DFT results

WC run on InGa3Al2N6 [No. 8] finished: computed band gap = 1.67 eV
PBEsol run on Na5LiS6 [No. 38], +1.6% (010) biaxial strain finished: hole conductivity effective mass (directional harmonic mean) = 0.941 m_0, strain-induced change in total energy = 1.765 meV per atom, mean in-plane stress σ∥ (positive = tensile) = 0.972 GPa
PET-MAD-S 1.6+D3(BJ) (machine-learned potential) run on Cs2BrI [No. 123] finished: E_f = -2.10 eV atom⁻¹
PBE run on La3TiO6 [No. 156] finished: magnetization M = 0.10 μB per atom